Computed values

BiInS3 (space group Cm) by r2SCAN+D3(BJ) → hole mass (harmonic mean over directions) 1.206 m_e
ordered Hg0.25Zn0.75Te0.25Se0.75 (space group Cm) by PBEsol → hole mass (harmonic mean over directions) 0.151 m_e, energy of mixing from HgZn3Se4 and HgZn3Te4 in the Cm structure 14.54 meV/atom
Hg4ZnCdTe6 (space group C2) by PBE (remark: doubtful) → hole mass (harmonic mean over directions) 0.499 m_e
Ge2PbSiN4O2 (space group P1) by PBEsol (remark: doubtful) → hole mass (harmonic mean over directions) 2.005 m_e
ScInO3 (space group R-3) by PBE → hole mass (harmonic mean over directions) 1.894 m_e
SnSSe (space group P3m1) by r2SCAN+D3(BJ) → hole mass (harmonic mean over directions) 0.737 m_e
ordered SrHf0.5Ti0.5O3 (space group I4/m) by PBE (remark: doubtful) → hole mass (harmonic mean over directions) 1.822 m_e
ordered Cd0.2Zn0.8S0.8Te0.2 (space group R3m) by PBE+D3(BJ) (remark: doubtful: the gap is so narrow that the bands may be inverted) → hole mass (harmonic mean over directions) 0.272 m_e
ordered CuIn0.5Ga0.5O2 (space group P-3m1) by revPBE+D3(BJ) (remark: doubtful) → hole mass (harmonic mean over directions) 2.797 m_e
ordered In0.4Ga0.2Al0.4As (space group R3m) by r2SCAN+rVV10 → hole mass (harmonic mean over directions) 0.164 m_e
ordered ZrGe0.5Si1.5N4 (space group Pm) by PBE (remark: doubtful) → hole mass (harmonic mean over directions) 1.695 m_e
ordered MoSSe0.5Te0.5 (space group Cm), ultrathin sheet, 1 layer by LDA → hole mass (harmonic mean over directions) 1.155 m_e
MoSeTe (space group P63mc), ultrathin sheet, 1 layer by rev-vdW-DF2 → hole mass (harmonic mean over directions) 0.851 m_e
ZrNCl (space group R-3m), sheet, 1 layer by r2SCAN+D3(BJ) → hole mass (harmonic mean over directions) 2.212 m_e
ordered PbZr0.5Hf0.25Ti0.25O3 (space group Amm2) by PBE (remark: doubtful) → hole mass (harmonic mean over directions) 0.581 m_e
Hf2ZrS3Se3 (space group Cm) by PBE+D3(BJ) → hole mass (harmonic mean over directions) 0.267 m_e, shear modulus (Hill average) 26.88 GPa, Young's modulus (Hill average) 65.00 GPa, Poisson's ratio (Hill average) 0.209
GaSe (space group C2/m) by LDA → hole mass (harmonic mean over directions) 0.283 m_e; vs experimental value: GaSe (phase not stated): hole mass = 0.5 m_e (density-of-states, approximate value, p-type, Hall constant)
ordered Cd0.25Zn0.75S0.75Te0.125Se0.125 (space group Pm) by PBE → hole mass (harmonic mean over directions) 0.319 m_e
ordered Ba0.5Sr0.5Zr0.5Ti0.5O3 (space group F-43m) by PW91 (remark: doubtful) → hole mass (harmonic mean over directions) 1.220 m_e
Li4CaPbTa4O14 (space group Cmmm) by PBEsol → hole mass (harmonic mean over directions) 1.028 m_e
ScInCd2Al2O8 (space group Pm) by PBE (remark: doubtful) → hole mass (harmonic mean over directions) 3.393 m_e
ordered In0.5Ga0.5P3O9 (space group P1) by LDA (remark: doubtful) → hole mass (harmonic mean over directions) 3.194 m_e
ordered In0.25Al0.75As (space group Amm2) by vdW-DF-C09 → hole mass (harmonic mean over directions) 0.189 m_e
ilmenite-type KSbO3 by PBE (remark: doubtful) → hole mass (harmonic mean over directions) 4.299 m_e